DFT results

InSiO3 (P-31m, trigonal) | PBEsol, with HSE06's band energies | electron weighted mobility μw (mobility × DOS mass^(3/2)): 36 cm²/(V s) | electron mobility along the c axis: 210 cm²/(V s)